Relaxed structures from a DFT study of the aqueous cleavage of the Si-O bond of Si(C6H5)(OH)2-OSiH3 (a cluster model of a low-k film or a silane's monolayer) by acid hydrolysis with H3O⁺; 3 further explicit waters

They can include metastable forms and fragments. Learned potentials proposed many of the starting structures.

The reactants' complex (6 C, 19 H, 7 O and 2 Si atoms, charge +1, singlet), relaxed in B3LYP-D4 in a continuum of water:
34
pbc="F F F"
O 0.303 -1.434 1.974
Si -1.061 -0.725 1.336
O -1.878 -1.785 0.395
C -0.464 0.737 0.376
C -1.248 1.253 -0.678
C -0.815 2.358 -1.418
C 0.411 2.965 -1.117
C 1.196 2.47 -0.072
C 0.76 1.367 0.669
O -2.076 -0.342 2.545
Si -2.689 0.783 3.583
O 0.781 -0.377 -2.787
O -0.11 -2.658 -1.566
O 2.977 -0.603 -1.153
O 1.861 -2.487 0.099
H 0.209 -2.032 2.734
H -1.375 -2.162 -0.364
H -2.202 0.785 -0.93
H -1.434 2.746 -2.231
H 0.751 3.826 -1.698
H 2.152 2.942 0.167
H 1.388 0.988 1.48
H -2.013 0.654 4.895
H -4.139 0.528 3.739
H -2.468 2.143 3.037
H 0.223 0.376 -2.524
H 0.899 -0.287 -3.746
H 2.249 -0.406 -1.795
H -0.264 -3.415 -2.153
H 0.126 -1.89 -2.145
H 3.072 0.201 -0.619
H 2.382 -1.696 -0.35
H 1.128 -2.714 -0.574
H 1.369 -2.107 0.89

The products' complex (6 C, 19 H, 7 O and 2 Si atoms, charge +1, singlet), relaxed in B3LYP-D4 in a continuum of water:
34
pbc="F F F"
O -0.506 1.447 2.243
Si 0.452 2.162 1.109
O 0.266 3.773 1.338
C -0.011 1.478 -0.539
C -1.296 0.949 -0.769
C -1.641 0.423 -2.018
C -0.705 0.414 -3.057
C 0.576 0.941 -2.848
C 0.919 1.469 -1.599
O -0.78 -2.426 0.251
Si -2.357 -2.721 -0.162
O 1.532 -1.782 -0.965
O 0.109 -1.258 2.524
O 2.363 -0.926 1.242
O 2.042 1.728 1.317
H -0.709 1.911 3.07
H 0.768 4.401 0.796
H -2.034 0.937 0.036
H -2.642 0.016 -2.179
H -0.972 -0.002 -4.031
H 1.308 0.94 -3.659
H 1.925 1.869 -1.45
H -3.226 -1.571 0.185
H -2.368 -2.955 -1.622
H -2.865 -3.928 0.54
H 0.625 -2.055 -0.666
H 2.073 -1.255 0.277
H 1.385 -1.041 -1.579
H 0.013 -1.638 3.411
H -0.212 -0.327 2.575
H 1.577 -1.154 1.841
H 2.381 0.077 1.228
H -0.556 -2.047 1.138
H 2.564 2.149 2.02

An intermediate (6 C, 19 H, 7 O and 2 Si atoms, charge +1, singlet), relaxed in B3LYP-D4 in a continuum of water:
34
pbc="F F F"
O 0.996 1.658 -2.184
Si 0.061 0.417 -1.624
O -1.203 -0.161 -2.521
C 0.474 -0.409 -0.011
C 1.753 -0.293 0.563
C 2.06 -0.934 1.766
C 1.094 -1.715 2.41
C -0.184 -1.842 1.851
C -0.492 -1.187 0.653
O -1.172 1.582 -0.84
Si -2.824 1.751 -1.182
O -0.556 1.24 3.267
O 1.324 -0.743 -2.507
O -0.221 2.772 1.099
O 1.154 -3.241 -1.822
H 0.654 2.551 -2.029
H -1.035 -0.867 -3.16
H 2.522 0.304 0.066
H 3.057 -0.829 2.202
H 1.334 -2.223 3.347
H -0.942 -2.451 2.35
H -1.496 -1.291 0.233
H -3 2.168 -2.586
H -3.273 2.821 -0.263
H -3.537 0.493 -0.889
H 0.088 1.434 3.968
H -0.38 0.315 3.022
H -0.338 2.222 1.925
H 1.286 -1.734 -2.285
H 1.482 -0.641 -3.461
H -0.785 2.12 0.014
H -0.673 3.614 1.268
H 0.755 -3.24 -0.935
H 2.021 -3.662 -1.704
